Simulation summary

clean (110) facet of Mo, reaction [C4H9O3P]H* + MoO2Cl2 → [C4H9O3P]MoO2Cl* + HCl at a full inhibitor layer of butylphosphonic acid (bound by BuPO3H2 → PC4H10O3* + ½ H2; 5.9 per nm²), less one molecule per cell,, surface cell area 1.54 nm²
functional: r2SCAN+rVV10
remark: not checked against measurements; from a constrained structure, not a true saddle; the reference layer relaxed to a lower form
saddle-point energy relative to the isolated reactants: 0.96 eV

bare Cu(100), ordered monolayer of the thiol C4H10S (R-SH → RS* + ½ H2, R = butyl), 4.51 molecules per nm², 2 per cell
functional: BEEF-vdW on rev-vdW-DF2 geometries
remark: this kind of calculation missed its lab check; without the metal adatoms that real thiolates bind; such changes were mostly too negative
work function shift ΔΦ on coating: -1.23 eV

a-InGaZnO4 at a low density of 4.75 g/cm³, Ga atom (bonded to 4 O at 1.82 to 1.88 Å) (the 2nd highest in coupling of 3 such), defect-free, melt-quenched sample 2
functional: HSE06 on r2SCAN geometries
remark: such values missed their lab check; a learned potential made the glass
C_Q(⁷¹Ga): 13.1 MHz

an isolated pair of neutral Sc and Co atoms, lowest electronic state found, classical scattering by the repulsive part of the potential, Co striking Sc at rest, by laboratory energy
functional: scalar-relativistic r2SCAN
remark: not checked against measurements
nuclear stopping cross section at 231 eV: 323 eV Å²
nuclear stopping cross section at 693 eV: 608 eV Å²
nuclear stopping cross section at 2311 eV: 1120 eV Å²
nuclear stopping cross section at 6933 eV: 1690 eV Å²

acid dissociation [VO(OH)(H2O)4]⁺(aq) ⇌ [VO(OH)2(H2O)2](aq) + H2O + H⁺(aq)
functional: PBE0-D3(BJ)/SMD//B3LYP-D4 with 12 explicit outer waters
remark: the same calculation in ωB97M-V/SMD missed its lab check; the method's mean absolute error on like measurements is 2.2 log units
dissociation constant (pKa, 25 °C): 1.4

La-doped wurtzite AlN with La on 8.33% of cation sites, (0001) growth plane, -1% biaxial strain, one quasi-random Al44La4N48 simulation cell, free of domain walls
functional: PBEsol
remark: not checked against measurements
piezoelectric stress coefficient e33: 1.42 C/m²
piezoelectric stress coefficient e31: -0.67 C/m²
piezoelectric stress coefficient e15: -0.54 C/m²
e31,f piezoelectric coefficient of a substrate-clamped film: -1.15 C/m²

bare Ru(0001), Si atom (in C4H10NSi; bonded to H and N, and to 3 Ru of the surface) of reacted SiH3(NEt2) (split into C4H10NSi (on Ru) and 3 × H (on Ru)), coverage 0.99 per nm²
functional: RPBE ΔSCF on r2SCAN+rVV10 geometries
remark: not checked against measurements; other products may be lower
core-level Si 2p3/2 binding-energy shift (relative to Si bonded to 3 H and N in gaseous SiH3(NEt2), after adding the adsorbate-free surface's work function): -2.26 eV

gaseous BEt, name: ethylboron
functional: ωB97M-V//ωB97X-D3(BJ)
remark: not checked against measurements
IP_ad (cation rearranges during geometry optimization): 8.51 eV

gas-phase dissociative ionization e⁻ + GaMe2(nPr) → GaMe(nPr)⁺ + CH3 + 2 e⁻
functional: ωB97M-V//ωB97X-D3(BJ)
remark: not checked against measurements
thermochemical threshold at 0 K: 8.96 eV

β-ZrF4(100), ligand transfer F* + TiCl4 → Cl* + TiFCl3, which hands Cl to a top Zr atom (originally bonded to 6 F), 1.54 nm² cell
functional: r2SCAN+rVV10
remark: this method missed its lab check on barriers; a higher saddle may lie on the way; a lower path may exist; the saddle may be that of another motion
E(TS) − E(adsorbed state): 0.45 eV
ΔETS (relative to the separated reactants): -0.52 eV
reverse activation energy from the adsorbed products: 0.08 eV
max_(i<j) (Ej − Ei) along the reaction path, including desorption: 1.01 eV

the reaction CH2OH* → CH2* + OH* on Si-terminated NiSi2(111)
functional: rev-vdW-DF2
remark: this method missed its lab check
forward barrier Ea,fwd, referenced to the adsorbed reactant: 0.82 eV

gaseous Os(CO)5
functional: PBE0-D3(BJ)
shortest Os-C bond length (center to ligand): 1.936 Å
maximum Os-C distance between the central atom and its ligands: 1.952 Å
intrinsic atomic orbital (IAO) charge of the central Os atom: 0.62 e
QTAIM charge on the central Os: 0.91 e

hydrogenated amorphous silicon, with 10% H (modelled as H12Si108), one Ne atom, at one cell's lowest site, centred 2.47 Å from the nearest atom of the undisturbed glass, closest contact Ne to H 2.41 Å, at rest
functional: r2SCAN+rVV10
remark: a learned potential made the glass; bonds of the glass change
highest harmonic normal-mode frequency of the gas species with the glass network fixed: 100 cm-1
2nd highest harmonic frequency of the guest (host atoms fixed): 70 cm-1
3rd highest harmonic vibrational wavenumber of the guest in the rigid glass: 40 cm-1

aqueous conversion of [ZrCl3(H2O)4]⁺ (pentagonal bipyramidal, singlet) to [ZrCl3(H2O)5]⁺ (dodecahedral, singlet), mass-balanced with liquid-phase water
functional: ωB97M-V/SMD//B3LYP-D4 with no outer waters
remark: not checked against measurements
standard Gibbs energy change at 25 °C: 7.3 kJ mol⁻¹

aluminum- and gadolinium-doped Pca2_1 Hf0.5Zr0.5O2 with the two dopants on 6.25% and 6.25% of the cation sites respectively and 3.12% of the O sites vacant for charge compensation, zero external stress, random alloy modelled by one Hf14Zr14Al2Gd2O62 SQS
functional: r2SCAN+rVV10
Al effective coordination number: 5.1
average bond length lav of Al: 1.912 Å
Hf effective coordination number: 6.5
average bond length lav of Hf: 2.124 Å
Zr effective coordination number: 6.4
average bond length lav of Zr: 2.131 Å

polar dissociation of an isolated CrF2 molecule to CrF⁺ and F⁻ by electron impact
functional: PBE0-D3(BJ)//ωB97X-D3(BJ)
remark: not checked against measurements
thermochemical threshold at 0 K: 9.91 eV